Simulation summary

| Formula | System | Method | Remark | Result |
|---|---|---|---|---|
| AlH(CH3)F(a) → Al(CH3)F(a) + H(a) on RuAl(110)-Al/Ru | - | rev-vdW-DF2 | this method puts whole depositions too far uphill | ΔrE for separately adsorbed species 0.10 eV |
| MgF2(110) | ligand transfer F* + TiCl4 → Cl* + TiFCl3, which hands Cl to a top Mg atom (originally bonded to 5 F), 1.58 nm² cell | ωB97M-V//r2SCAN+rVV10 | not checked against measurements; the ligand ends on another atom | overall reaction energy, separated reactants to separated products 0.08 eV |
| clean InAs(110) | etch step SF4(g) → 2 F (each on 1 In) + SF2 (on 1 As) (SF4 breaking its S-F bond), surface unit cell of 1.57 nm² | HSE06-D3(BJ)//r2SCAN+rVV10 | not checked against measurements | E(product) − E(separated reactants) -1.18 eV |
| loss of a C atom from CCN* to the Pt(111) surface, leaving CN* + C* | - | r2SCAN+rVV10//rev-vdW-DF2 | not checked against measurements | ΔrE for separately adsorbed species -0.02 eV |
| reaction Rh(EtCp)(chd)* + H* → Rh(chd)* + EtCpH* on Rh(211) | EtCpH: 1-ethylcyclopentadiene, chd: 1,3-cyclohexadiene | r2SCAN+rVV10//rev-vdW-DF2 | this method puts whole depositions too far uphill; an adsorbate's ring lies on the surface, and has nearly left its metal; the slab's lower magnetic state isn't used | ΔrE for separately adsorbed species -1.30 eV |
| ZrI4* + AlH3* → AlH3I* + ZrI3* on the Al-terminated (110) surface of D0₂₃ ZrAl3 | - | optB88-vdW//rev-vdW-DF2 | this method puts whole depositions too far uphill | ΔrE for separately adsorbed species 0.44 eV |
| adsorbate-free monoclinic ZrO2(001) | etch step HF(g) → F (on 1 Zr) + H (on 1 O), with the surface's Zr-O formed, and Zr-O parted (HF splitting its H-F bond, starting over Zr and O), 1.07 nm² supercell | rev-vdW-DF2//r2SCAN+rVV10 | not checked against measurements; the surface is metastable, as it has a lower form | E(product) − E(separated reactants) -2.73 eV |
| HfO2 glass | reaction Hf-O + H2S → Hf-SH + H-O of one molecule with one Hf-O bond, lowest value found among bonds of this type | PBE0-D3(BJ) on r2SCAN+rVV10 geometries | the same calculation in r2SCAN+rVV10 missed its lab check on reaction energies; a learned potential made the glass; the search is unsure in glasses with a metal; the attacked bond doesn't fully break | ΔEr with respect to the isolated gas molecule and the empty glass host (exothermic if < 0) -0.13 eV |
| SiClN(CH3)2(a) → N(CH3)2(a) + SiCl(a), CoSi2(110), Co/Si termination | - | optB88-vdW//rev-vdW-DF2 | not checked against measurements | ΔrE for separately adsorbed species -0.54 eV |
| SiCl3N(CH3)2* → SiCl2N(CH3)2* + Cl* on the Si-terminated Mo5Si3(110) surface | - | optB88-vdW//rev-vdW-DF2 | not checked against measurements | ΔrE for separately adsorbed species -1.56 eV |
| reaction NiCpN* → NiN* + (Cp)* on Al-terminated Ni2Al3(10-11) | - | rev-vdW-DF2 | this method puts whole depositions too far uphill | ΔrE for separately adsorbed species 0.68 eV |
| HCOOH* → COOH* + H* on Ir(100) | - | RPBE//rev-vdW-DF2 | not checked against measurements | ΔrE for separately adsorbed species -0.80 eV |
| decomposition of H2O* to OH* + H* over Mo(321) in the presence of coadsorbed cyclopentadienyl (Cp) at 2.4 nm⁻² | 1.67 nm² surface supercell | optB88-vdW//rev-vdW-DF2 | not checked against measurements; the layer rearranges into a lower form than its reference; the layer has a lower arrangement that the search missed | ΔrE for separately adsorbed species -1.73 eV |
| bond scission in SiCl2F* yielding SiCl2* + F* on Si-terminated HfSi(210) (axes chosen so that b < c < a) | - | r2SCAN+rVV10//rev-vdW-DF2 | not checked against measurements | ΔrE for separately adsorbed species 0.09 eV |
| the reaction Ni(dmap)2* → Ni(dmap)* + dmap* on Ni/Si-terminated NiSi(111) precovered with 13.0 Si per nm² | 1.54 nm² cell, dmap: 1-dimethylamino-2-propoxide | r2SCAN+rVV10//rev-vdW-DF2 | this method puts whole depositions too far uphill; the surface itself rearranges; the search may have missed a lower arrangement of the layer | ΔrE for separately adsorbed species -3.75 eV |
| dissociation of adsorbed CH2NC into adsorbed CH2 and CN on Al/Cu-terminated η2-CuAl(001) (axis setting b < c < a) | - | rev-vdW-DF2 | not checked against measurements | ΔrE for separately adsorbed species -0.59 eV |